Simulation summary

HSE06 hybrid DFT predicts that the Zn–Zn complex (Zn_Si–Zn_Si) in Si-I (charge -1, spin 1/2, about C2h symmetry, nucleus: Si with 3 Si at 2.33 to 2.36 Å and 1 Zn at 2.38 Å, with the most spin, mean of 4 alike) (remark: probably depends on the cell's size; the isotropic part lacks core polarization) has an isotropic ²⁹Si hyperfine coupling a of -36.8 MHz and an axial ²⁹Si hyperfine coupling b (A∥ = a + 2b) of -13.4 MHz.